NiAl [Pm-3m], in shear on (123) along [11-1], other stresses relaxed by PBEsol (remark: not checked against measurements) → engineering shear strain γm corresponding to the stress maximum 28 %
clean Mo(110), band of the C-C stretch of CH3 bonded to C (mixed with the rock of CH3 bonded to C; skeletal bend at S bonded to C and three Mo; one mode per cell) at the reacting site after the step EtSH → SEt* + H* (EtSH dissociates at a bond to H), computational cell 1.1 nm² in area by r2SCAN+rVV10 (remark: such values missed their lab check in r2SCAN+rVV10; the product may have lower forms) → ω_harm 1060 cm-1, harmonic frequency with H replaced by D 902 cm-1